Within HSE06, a Sr–W defect pair (Sr_Hf–W_Hf) in baddeleyite-type HfO2 (charge +1, spin 1/2, about C1 symmetry, nucleus: Sr with 7 O at 2.33 to 2.47 Å, part of the defect, 2.37 Å from the atom with the most spin) (remark: this charge is never the stable one; the isotropic part lacks core polarization) is found to have an isotropic HFC of ⁸⁷Sr of -16.2 MHz and an axial part (A∥ − A_iso)/2 of the ⁸⁷Sr hyperfine interaction of -5.20 MHz.